Simulation summary

Cs2US2Cl2 [I4/mmm] by r²SCAN+rVV10 → E$_{coh}$ 4.39 eV per atom, theoretical density 4.35 g/cm^3
Cs$_{2}$RbNp$_{2}$O$_{7}$ [#4] by r2SCAN meta-GGA → E$_{coh}$ 5.36 eV per atom, theoretical density 6.92 g/cm^3
Tl2CaPaSe4 [P2/m] by r²SCAN+rVV10 → E$_{coh}$ 4.45 eV per atom, theoretical density 6.97 g/cm^3
BaLa$_{2}$Ru [#166] by r2SCAN meta-GGA → E$_{coh}$ 4.20 eV per atom, N(E$_{F}$) 0.61 per eV per atom, γ$_{band}$ 5.72 mJ/(mol K²), theoretical density 5.38 g/cm^3
Ca$_{5}$Al [#12] by r2SCAN meta-GGA → E$_{coh}$ 2.39 eV per atom, N(E$_{F}$) 0.69 per eV per atom, γ$_{band}$ 9.72 mJ/(mol K²)
Rb$_{2}$LiNpCl$_{6}$ [#12] by r²SCAN+rVV10 → E$_{coh}$ 3.96 eV per atom, theoretical density 3.70 g/cm^3